Task: estimate the MEAM (force field) result for Mg₂Al₅ (I4/mmm) (+2.4% strain applied along the [110] axis).
Answer: energy relative to the unstrained cell 1.686 meV/atom and uniaxial stress, positive in tension 1.232 GPa